formula	space group	system	theory	remark	result
aqueous Ti–N bond cleavage by H2O in Ti(OH)3-NHTi(OH)3 (oxidized Ti nitride surface cluster)	-	microsolvated by 3 additional waters, hydrolysis in pure water	LC-ωPBE-D3(BJ)/SMD//B3LYP-D4	this method missed its lab check; the change with temperature is unreliable; the metal has fewer neighbors than in many solids, so may react far more easily than its film; the metal may hold too few waters; ωB97M-V's barriers on metals are below measured ones; forms with a further bridge, which can be much lower, were left out	base-10 logarithm of the per-bond Eyring rate (s⁻¹) in neat water at 160 °C 9.6
single Co adatom on Ru(0001) with 0.25 ML Sb substituted into the top layer	-	-	RPBE	the same calculation in r2SCAN+rVV10 missed its lab check on metal adatoms; the added element's arrangement is assumed	adatom binding energy relative to the free atom (negative = bound) -3.057 eV
α-cristobalite SiO2(101) surface with 4.9 single silanol groups per nm²	-	band of the O-H stretch of hydrogen-bonded OH bonded to Hf and Si (one mode per cell) at the reacting site after the step O-HfCl3* + H2 → O-HfHCl2* + HCl (earlier: HfCl4 binds at O-H and loses Cl as HCl), supercell cross-section 1.6 nm²	rev-vdW-DF2	the product may have lower forms	mean internuclear distance r of the bonds taking part in the stretch 0.989 Å
alpha-Al2O3	R-3c	C on Al's site next to C on O's site, charge 0, C1 symmetry	RPBE at r2SCAN's lattice	-	C-C bond distance at the defect site 1.352 Å
GaN/Si3N4 heterostructure formed on the polar surfaces of GaN	-	Si atom (bonded to 3 N at 1.73 to 1.80 Å; 1.7 Å from the defect's centre; 4.5 Å into the amorphous Si3N4 from the interface at the Ga face (0001) of GaN) at an N vacancy (charge 0; spin moment 1 μB; 3.4 Å into the amorphous Si3N4 from the interface at the Ga face (0001) of GaN) in a stack	HSE06 ΔSCF	atoms' shifts narrowly missed their lab check; one small model of the interface; the mean of any spin-split line; the frozen core made Si's shifts 12% too large in test molecules	Si 2p binding energy shift relative to the average inside the defect-free amorphous Si3N4 -0.80 eV
reaction Hf(N(CH3)2)2(NH2)(Cp)* → Hf(N(CH3)2)2(Cp)* + NH2* on Hf/N-terminated HfN(100)	-	-	rev-vdW-DF2	-	TS Hf···N distance (bond cleavage) 3.23 Å; ν_imag of the transition state (magnitude, slab frozen) 135 1/cm; q_Bader(ads) at the TS -0.88 e; zero-point energy correction to the forward activation energy -0.04 eV
aqueous acid attack by H3O⁺ on cluster-modeled SiO2 (Si(OH)2F-OSi(OH)3) with hydrolytic Si-O bond rupture	-	no further explicit solvent waters, etchant at 1 M, associative pathway	DLPNO-CCSD(T)/CBS//B3LYP-D4 plus ωB97M-V/SMD solvation	this method missed its lab check; with so few waters the separated reactants lie too high, so the etchant seems too reactive	ΔG(separated reactants → reactant complex) at 25 °C -5.2 kJ/mol; ΔG at 25 °C from the separated reactants to the first transition state (Si–O bond formation with hydrogen transfer) 92.5 kJ/mol; Gibbs free energy change for forming the intermediate adduct from the separated reactants at 25 °C 62.4 kJ/mol; ΔG‡ of the second TS (Si–O scission with H transfer, 25 °C) measured from the separated reactants 81.7 kJ/mol; Gibbs free energy of the product complex relative to the separated reactants at 25 °C 46.6 kJ/mol
dissociation of adsorbed CHCHCO into adsorbed CHCHC and O on Ir(100)	-	-	r2SCAN+rVV10//rev-vdW-DF2	not checked against measurements	energy change of the surface reaction, each species adsorbed on its own 0.05 eV
amorphous In-Ga-Zn oxide (In:Ga:Zn = 1:4:1)	-	H atom (neighbours Ga at 1.60 Å (which has 3 O), In at 2.12 Å (5 O); nearest O at 2.51 and 2.75 Å) at an O vacancy holding one H (charge -1; as H on metal; the missing O was bonded to 1 In, 1 Ga and 1 Zn; nearest metals Ga at 1.7 Å, In at 2.0 Å, Zn at 2.2 Å, Ga at 3.2 Å and Ga at 3.7 Å)	HSE06 on r2SCAN geometries	such values missed their lab check, which had only other elements; a learned potential made the glass; metals trap two of the electrons, and in HSE06 such forms are almost never as stable as charge +1	NQCC C_Q for ²H 0.078 MHz; asymmetry parameter of the nuclear quadrupole interaction 0.12
NH3-assisted hydrolysis of the Ge–Si bond in the SiGe cluster model Ge(SiH3)3-SiH3 in aqueous solution	-	3 additional explicit water molecules, 1 M etchant, direct pathway without adduct formation	ωB97M-V/SMD//B3LYP-D4	this method missed its lab check; ωB97M-V's barriers for Ge and SiGe are far above those from measured etch rates	ΔE‡_elec(gas) contribution to ΔG‡ (25 °C) 157.4 kJ/mol; implicit solvation contribution to the free energy barrier at 25 °C -31.6 kJ/mol; zero-point energy contribution to the Gibbs free energy of activation at 25 °C 4.0 kJ/mol; thermal enthalpy part of the Gibbs energy barrier at 25 °C -1.0 kJ/mol; entropic contribution (−TΔS‡) to the Gibbs free energy of activation at 25 °C 57.5 kJ/mol
bixbyite In2O3	Ia-3	Os on In's site, on the In site with 6 O neighbours at a mean 2.19 Å, net spin 2 μB at charge +3 and 3 μB at charge +2, in a metastable form at charge +2	DD-r2SCAN + one-dimensional multiphonon theory with HSE06 coupling	from an extrapolated curve; other routes probably dominate; such values missed their lab check badly, and real capture can be far faster	direct MPE electron capture cross section at 300 K (initial charge +3) 2.1e-20 cm²
clean monoclinic ZrO2(001) surface	-	etch step *OH + *OH → *O + H2O(g) (H2O forming from OH and a neighbouring OH; once the site has reacted with 2 HCl), supercell cross-section 1.07 nm²	HSE06-D3(BJ)//r2SCAN+rVV10	not checked against measurements; the initial surface may have a lower form; the product is barely a minimum; the surface is metastable, as it has a lower form	E_a,rev (from adsorbed products) 0.01 eV